How well do first-principles methods describe Mg2Cu3Si-type Mn2Co3Ge?

Lattice constant c. Experiment gives 7.739 Å (λ1, MgZn2 type). Calculations give 7.655 Å with DFT-PBE and 7.793 Å with DFT-r2SCAN.

Lattice constant a. Measurements give 4.803 Å (λ1, MgZn2 type). Calculations give 4.769 Å with DFT-r2SCAN and 4.788 Å with DFT-PBE.